Simulation summary

We ran r2SCAN on monoclinic K$_2$NaH$_2$F (space group #8) ((001) biaxial strain, ε = -2.4%) and found that its maximum distance from K to its first-shell neighbors is 2.813 Å and its ε$_⊥$ (normal to the (001) plane) is 1.617 %.
When monoclinic ordered Rb$_{0.5}$K$_{0.5}$O (space group #15) (+1.5% uniaxial deformation along [001]) is calculated with HSE06, the maximum distance from K to its first-shell neighbors is 2.886 Å and the mean transverse strain ε$_{trans}$ is -0.469 %.
We ran r2SCAN on monoclinic CsK$_2$Rb$_2$F$_5$ (space group #12) (-3% uniaxial deformation along [001]) and found that its maximum distance from K to its first-shell neighbors is 2.794 Å and its mean transverse strain ε$_{trans}$ is 1.075 %.